Computed values

1. Mo(PhEt) adsorbed on Mo(321) precovered with 13.2 O per nm², 1.67 nm² cell, PhEt: ethylbenzene: optB88-vdW//rev-vdW-DF2 (remark: the same calculation in rev-vdW-DF2 missed its lab check on clean surfaces; the layer has a lower arrangement that the search missed) E_f [reference phases: Mo(s), CH4(g), H2(g)] 5.42 eV
2. HCOO adsorbed on a (211) rhodium surface already carrying 1.7 ethylcyclopentadienyl ligands per square nanometer, 1.78 nm² cell: r2SCAN+rVV10//rev-vdW-DF2 (remark: the same calculation in rev-vdW-DF2 missed its lab check on clean surfaces; the slab's lower magnetic state isn't used) formation energy taking H2O(g), CH4(g) and H2(g) as reference states 0.65 eV
3. Hf(CH3O)(MeCp)2 adsorbed on Hf/N-terminated HfN(100): RPBE//rev-vdW-DF2 (remark: the same calculation in rev-vdW-DF2 missed its lab check) formation energy relative to Hf(s), CH4(g), H2O(g) and H2(g) 13.49 eV
4. interstitial O near the interface of ZrO2/SiO2 on Si(001), 0.9 Å into the amorphous SiO2 from interface 1, the upper (001) face of Si against SiO2, bonded to 2 Si at charge +1, bonded to 2 Si at charge -2, Fermi level at the VBM of Si, against O2 molecules: DFT-HSE06 (remark: one site in one model; its rebonding leaves an atom further out short of a bond; the defect moves or rebonds away from this site; not converged with the cell's size; not checked against measurements) formation energy for a defect charge of +1 -1.25 eV, formation energy for a defect charge of 0 -1.20 eV, formation energy for a defect charge of -1 -0.45 eV